First-principles data

Task: estimate the r2SCAN+rVV10 result for H2 adsorbed on a full inhibitor layer of CF3COOH (bound by CF3COOH → C2O2F3* + ½ H2; 6.1 per nm²) on clean copper (111) surface (lateral cell area: 1.48 nm²).
Answer: d_min(H_molecule–Cu_surface) 1.78 Å, largest adsorption-induced H–H bond stretch in the molecule 5 % and total Bader charge of the adsorbed molecule 0.07 e